Computed values

At the r2SCAN+rVV10 level, Mo_1 on Ru(0001) shows a distance to the nearest Ru atom (at the easiest hop's saddle) of 2.26 Å, a height above the clean surface's outermost atom (at the easiest hop's saddle) of 1.74 Å, a Bader charge (at the easiest hop's saddle) of 0.50 e and a magnitude of its Hirshfeld spin moment (at the easiest hop's saddle) of 0.00 μB.